When AlMe3 adsorbed on hydroxylated monoclinic HfO2(001), with 7.6 bridging OH per nm² (coverage 0.95 per nm², intact) is calculated with rev-vdW-DF2//r2SCAN+rVV10 (remark: not checked against measurements), the adsorption energy (against half a free Al2Me6 molecule) is -1.02 eV. When Y3ReB7 (Cmcm) (r2SCAN structure, axes a < c < b) is calculated with r2SCAN with spin–orbit coupling, the ballistic conductance per area (across the (001) plane) is 0.163 ×10¹⁵ S/m², the ballistic conductance per area (across the (100) plane) is 0.250 ×10¹⁵ S/m², the ballistic conductance per area (across the (010) plane) is 0.154 ×10¹⁵ S/m², the ballistic conductance per area (across the (110) plane) is 0.247 ×10¹⁵ S/m², the ballistic conductance per area (across the (101) plane) is 0.243 ×10¹⁵ S/m² and the ballistic conductance per area (across the (011) plane) is 0.163 ×10¹⁵ S/m². When the reaction Ru(EtCp)2 → C14H17Ru* + H* (by C-H scission; Ru(EtCp)2 = bis(ethylcyclopentadienyl)ruthenium) at a full inhibitor layer of pentanenitrile (bound by BuCN → C5H8N* + ½ H2; 2.5 per nm²) on clean ruthenium (0001) surface (1.57 nm² slab cell, gas phase at 10 Pa) is calculated with transition-state theory on r2SCAN+rVV10 (remark: not checked against measurements; an unconfirmed saddle; with estimated vibrations), the Arrhenius activation energy of the reaction from the adsorbed state (250 °C) is 0.62 eV, the log10 of the prefactor of the reaction from the adsorbed state in s⁻¹ (250 °C) is 12.8, the log10 of the rate constant of the reaction from the adsorbed state in s⁻¹ (250 °C) is 6.8, the log10 of the reverse rate constant in s⁻¹ (250 °C) is 9.7 and the log10 of the reaction probability per collision (250 °C) is -3.3. We ran TASK on the Ge(111)/GeO2 interface structure (heterointerface 2) (remark: one small model of the interface; the same calculation in HSE06 missed its lab check) and found that its valence band offset (VBM of Ge less that of amorphous GeO2) is 3.11 eV and its conduction band offset (CBM of amorphous GeO2 less that of Ge) is 1.39 eV. When SiHF3(ads) on NbSi2(10-12) with Si termination is calculated with r2SCAN+rVV10//rev-vdW-DF2 (remark: the same calculation in rev-vdW-DF2 missed its lab check on binding energies; some starts fell apart, so it may be short-lived), the harmonic free energy of adsorption at 10 Pa (200 °C) is 0.84 eV, the harmonic free energy of adsorption at 10 Pa (300 °C) is 1.05 eV and the harmonic free energy of adsorption at 10 Pa (400 °C) is 1.26 eV. When the Cl-transfer step from adsorbed SiHCl2 to the Rh(211) surface, SiHCl2* → SiHCl* + Cl* is calculated with harmonic transition-state theory on rev-vdW-DF2 (remark: this method missed its lab check on barriers), the log10 of the forward rate constant in s⁻¹ (200 °C) is 12.2, the log10 of the forward rate constant in s⁻¹ (300 °C) is 12.2, the log10 of the forward rate constant in s⁻¹ (400 °C) is 12.2 and the log10 of the backward rate constant in s⁻¹ (300 °C, per site at unit coverages) is 4.1. When an O atom (bonded to 2 In and 2 Zn; 3.79 Å from the defect) at interstitial H (charge +1; as a hydroxyl; nearest metals Zn at 2.2 Å, Zn at 2.3 Å, In at 2.7 Å, In at 2.8 Å and Zn at 2.9 Å) in amorphous In-Zn-O with In:Zn = 1:3 is calculated with LAK on r2SCAN geometries (remark: such values missed their lab check; a learned potential made the glass), the quadrupole coupling C_Q of ¹⁷O is 3.15 MHz. We ran HSE on interstitial H in HfZrO4 (Pc) (polar orthorhombic phase, Hf and Zr in alternate (001) planes, charge 0, spin 1/2, about C1 symmetry, nucleus: Zr with 7 O at 2.10 to 2.29 Å and 1 H at 2.56 Å, with the most spin) (remark: this charge is never the stable one) and found that its net spin on the atom (in its Voronoi cell) is 0.351 electrons, its net s spin on the atom (in its PAW sphere) is 0.033 electrons, its net p spin on the atom (in its PAW sphere) is 0.003 electrons, its net d spin on the atom (in its PAW sphere) is 0.272 electrons and its net f spin on the atom (in its PAW sphere) is 0.001 electrons. We ran rev-vdW-DF2 on the Cu_2 cluster on α-cristobalite SiO2(101) (2.4 OSiMe3/nm², 2.4 OH/nm²) (lowest-energy structure found, unreacted with the surface) (remark: the same calculation in r2SCAN+rVV10 missed its lab check; an atom lies within the surface; may include a change of the surface itself) and found that its binding energy per atom against isolated adatoms (positive if bound) is 1.21 eV and its energy to detach one atom as an isolated adatom is 2.42 eV. We ran LAK on r2SCAN geometries on an O atom (neighbours Zn at 1.99 Å (which has 4 O), Zn at 2.12 Å (4 O), In at 2.13 Å (3 O), In at 2.19 Å (5 O); 2.62 Å from the defect) at an O vacancy (charge +1; the missing O was bonded to 3 In and 1 Ga; nearest metals In at 2.3 Å, Ga at 2.3 Å, In at 2.4 Å, In at 2.5 Å and In at 3.6 Å) in amorphous InGaZnO4 of low density (4.75 g/cm³) (remark: not checked against measurements; a learned potential made the glass; this form is never the stable one in HSE06) and found that its isotropic ¹⁷O hyperfine coupling is -38.3 MHz, its principal ¹⁷O hyperfine value (smallest in size) is -28.5 MHz, its principal ¹⁷O hyperfine value (middle in size) is -28.7 MHz and its principal ¹⁷O hyperfine value (largest in size) is -57.5 MHz. When a cluster of 2 Pt atoms on a MoS2 monolayer (unreacted with the surface) is calculated with r2SCAN+rVV10 (remark: this method missed its lab check), the energy of the heaped or upright form less the flat-lying form is 0.69 eV. We ran r²SCAN on the O-H pair (O(i)–H(i)) in alpha-Al2O3 (charge -1, C1 symmetry, local vibrational mode: the 2nd highest of 5, a bend or wag of H across its bond to O) and found that its share of the mode's kinetic energy (on the defect's H) is 0.91, its share of the mode's kinetic energy (on an O 0.99 Å from the defect's H) is 0.03 and its angle of the motion from the c axis (for the defect's H) is 53 degrees. When the gas-phase dissociation SbCl2(NMe2) → SbCl(NMe2) + Cl is calculated with CCSD(T)//ωB97X-D3(BJ) (remark: not checked against measurements), the bond dissociation energy at 0 K is 3.50 eV. We ran RPBE//r2SCAN+rVV10 on the reaction Ga* + 3 F* + HCl(g) → Ga vacancy + GaF2Cl(g) + HF(g) at a top Ga atom (originally bonded to 6 F) on GaF3(01-12) at its sixfold site (2.01 nm² cell) (remark: r2SCAN+rVV10 missed its lab check on which materials etch) and found that its overall reaction energy per atom removed is 1.66 eV. We ran r2SCAN-D4//ωB97X-D3(BJ) on the gas-phase dissociative electron attachment e⁻ + GeMe(NH2)3 → Ge(NH2)3⁻ + CH3 (remark: not checked against measurements) and found that its thermochemical threshold energy at 0 K is 1.62 eV. When CH2NH2(a) → CH2(a) + NH2(a) on the molybdenum (111) surface is calculated with optB88-vdW//rev-vdW-DF2 (remark: not checked against measurements), the reaction energy (each species adsorbed separately) is -0.79 eV. We ran r2SCAN-D4//ωB97X-D3(BJ) on the gas-phase dissociative electron attachment e⁻ + Se(NMe2) → Se⁻ + NMe2 (remark: not checked against measurements) and found that its thermochemical threshold energy at 0 K is 0.41 eV. We ran RPBE on rescaled rev-vdW-DF2 geometries on the Ga_Co defect 0.1 Å beneath the Co/Si-terminated (100) surface of CoSi (remark: the same calculation in rev-vdW-DF2 missed its lab check on pure metals; the clean slab may be magnetic) and found that its substitution energy (Ga taken from gaseous GaH3 minus 3/2 H2, Co returned to ferromagnetic solid Co) is -0.76 eV. We ran r2SCAN+rVV10 on oxygen-deficient antipolar Pbca Hf0.5Zr0.5O2 with cation fractions of 12.5% La and 6.25% Ti compensated by vacancies at 3.12% of the oxygen positions (stress-free, Hf13Zr13La4Ti2O62 SQS supercell, one configuration) (remark: not checked against measurements) and found that its shortest edge of the pseudocubic cell is 5.071 Å, its middle edge of the pseudocubic cell is 5.154 Å and its longest edge of the pseudocubic cell is 5.281 Å. When Ir incorporated on the In sublattice in cubic In2O3 (q = 0, In site (6 × O, 2.18 Å)) is calculated with r²SCAN, the Bader charge of O (mean over 6 atoms 2.1 Å from the defect's centre) is -1.18 e, the Bader charge of In (mean over 6 atoms 3.3 Å from the defect's centre) is 1.92 e and the Bader charge of In (mean over 3 atoms 3.8 Å from the defect's centre) is 1.93 e. We ran r2SCAN+rVV10 on a surface Ir atom (bonded to 9 Ir, and to Cl of the adsorbate; 1.2 Å below the adsorbate-free surface's top heavy atom; one of 3 alike) beside reacted TaCl5 (split into Cl4Ta (on Ir and O) and Cl (on Ir)) on p(2×2)-O/Ir(111) (0.25 ML, fcc hollow) (adsorbate coverage of 0.98 per nm²) (remark: other products may be lower) and found that its shortest bond length Ir-Ir is 2.69 Å, its longest bond length Ir-Ir is 2.74 Å and its bond length Ir-Cl (to the adsorbate) is 2.37 Å. We ran r2SCAN+rVV10 on the reaction Si-O + H2O → Si-OH + H-O of one molecule with one Si-O bond in glassy Si2N2O (saddle-point configuration for one bond chosen for a low-lying TS, originally 1.63 Å long, with target Si attached to 3 O and 1 N and departing O to 2 Si at 120° relative to the bond) (remark: a learned potential made the glass; the attacked bond doesn't fully break) and found that its imaginary wavenumber with the rest of the glass held still is 990 cm-1, its distance from the attacked Si to the leaving O is 1.83 Å, its distance from the attacked Si to the molecule's O is 1.79 Å, its distance from the molecule's O to the transferred H is 1.17 Å and its distance from the leaving O to the transferred H is 1.26 Å. We ran r2SCAN+rVV10 on ZrO2 (polar orthorhombic Pca2₁) doped with Ba on 3.12% of the cation sublattice and charge-balanced by vacancies on 1.56% of O sites ((111) film with εxx = εyy = -1% in the film plane, one Zr31BaO63 SQS supercell, homogeneous reversal, former spacer layers carrying the polarization afterwards and former polar layers acting as spacers) (remark: this method missed its lab check; real films switch at far lower fields) and found that its intrinsic coercive field from the path's steepest slope (forward) is 9.3 MV/cm and its intrinsic coercive field from the path's steepest slope (backward) is 5.4 MV/cm. When the electron-induced dipolar dissociation of gaseous RuH(CO)3 into H⁻ and Ru(CO)3⁺ is calculated with ωB97M-V//ωB97X-D3(BJ) (remark: not checked against measurements), the thermochemical threshold energy at 0 K is 9.18 eV. When Mg-V co-doped wurtzite AlN with 33.3% Mg and 16.7% V on the cation sites (zero stress, one Al24Mg16V8N48 special quasirandom structure (SQS), single-domain) is calculated with DFT-LDA (remark: the same calculation in r2SCAN+rVV10 missed its lab check; the gap is narrow, which makes responses unsure; functionals disagree widely), the piezoelectric constant d33 is 32.4 pm/V and the piezoelectric constant d33,f of a clamped film (along c) is 17.20 pm/V. When S substituting for Al at the coincidence interface of Al3Sc(111) with Si-terminated 3C-SiC(111) (solute on the most open Al site, one per 1.16 nm², 4:13 cell match, 13.9° rotation, SiC strain 4.1% and 4.1%) is calculated with r²SCAN (remark: not checked against measurements; an idealized interface, with no sites tried inside the SiC), the segregation energy from a substitutional site in bulk Al3Sc (negative if bound) is -1.09 eV. We ran harmonic transition-state theory on optB88-vdW//rev-vdW-DF2 on the reaction SiCl3(a) → SiCl2(a) + Cl(a) on IrSi(011), Si termination, b < a < c axis convention (remark: the same calculation in rev-vdW-DF2 missed its lab check on barriers) and found that its log10 of the forward rate constant in s⁻¹ (200 °C) is 12.5, its log10 of the forward rate constant in s⁻¹ (300 °C) is 12.5, its log10 of the forward rate constant in s⁻¹ (400 °C) is 12.5 and its log10 of the backward rate constant in s⁻¹ (300 °C, per site at unit coverages) is 6.6. We ran r2SCAN+rVV10 on ZrO2 (polar orthorhombic Pca2₁) doped with Sb on 6.25% of the cation sublattice and charge-balanced by vacancies on 1.56% of O sites (stress-free, Zr30Sb2O63 SQS supercell, one configuration) (remark: not checked against measurements) and found that its calculated band gap (counting any defect levels) is 2.52 eV. When a Ga atom (neighbours O at 1.82, 1.84, 1.86 and 1.89 Å; nearest metal Ga at 2.82 Å; 2.3 Å from the defect) at interstitial H (charge 0; as H on metal; nearest metals In at 1.9 Å, Ga at 2.3 Å, In at 2.5 Å, Ga at 2.9 Å and In at 3.1 Å) in amorphous In-Ga oxide (In:Ga = 1:1) is calculated with LAK on r2SCAN geometries (remark: a learned potential made the glass; the structure isn't a minimum in HSE06; this form is never the stable one in HSE06), the net s spin on the atom (in its PAW sphere) is -0.004 electrons, the net p spin on the atom (in its PAW sphere) is -0.007 electrons and the net d spin on the atom (in its PAW sphere) is 0.000 electrons. We ran HSE06 on r2SCAN+rVV10 geometries on bilayer PtS2 (antiparallel, AbC AcB stacking) (biaxially strained by -4%, stacking written from the bottom layer up, anion sites capitalized) (remark: not checked against measurements) and found that its valence band maximum relative to the vacuum above (at 0.29 of the way from Γ to K) is -6.518 eV, its share of the valence band maximum on layer 1 from the bottom is 55 %, its share of the valence band maximum on layer 2 from the bottom is 45 %, its conduction band minimum relative to the vacuum above (at 0.71 of the way from Γ to K) is -4.449 eV, its share of the conduction band minimum on layer 1 from the bottom is 30 % and its share of the conduction band minimum on layer 2 from the bottom is 70 %. When a free-standing [110] NW (diameter 1.21 nm) of IrAl (Pm-3m) (36-atom Al18Ir18 repeat unit) is calculated with PBEsol on rescaled r2SCAN geometries (remark: functionals differ widely on its moments), the largest atomic magnetic moment is 0.00 μB. We ran ωB97M-V//ωB97X-D3(BJ) on gas-phase dissociative attachment (e + ZnH(SiH3) → SiH3 + ZnH⁻) (remark: not checked against measurements) and found that its thermochemical threshold energy at 0 K is 2.16 eV.